Simulation summary

HfO8TiV2 (space group Immm, #71) | WC (remark: doubtful: it includes the strain energy of another functional's geometry) | energy of mixing from TiVO4 and HfVO4 in the Cmmm structure 5.874 meV/atom